First-principles data

Formula	Functional	Activation entropy at 298 K and 1 bar relative to the separated reactants on the singlet surface [J/(mol K)]	ΔZPVE from the separated reactants to the singlet TS [kJ/mol]
homogeneous gas-phase protolytic reaction between W(OH)3F3 and H2O producing W(OH)4F2 and HF	ωB97X-D3(BJ)	-160.1	10.9
the gas-phase ligand exchange Sb(N(CH3)2)3 + Zn(C2H5)2 → Sb(N(CH3)2)2(C2H5) + Zn(N(CH3)2)(C2H5)	ωB97X-D3(BJ)	-222.7	6.2